| formula | symmetry | case | functional | E_f [eV] |
|---|---|---|---|---|
| GeSiSn | P3m1, no. 156 | neutral Si vacancy (next to 3 Si and 1 Sn), 24-atom cell, from the pure elements | r²SCAN | 1.78 |
| Ga2In3P3Sb2 | Cm, no. 8 | neutral In-on-Ga antisite defect (site 1 of 2), 30-atom cell, from the pure elements | PET-OMat-S (machine-learned potential) | -0.01 |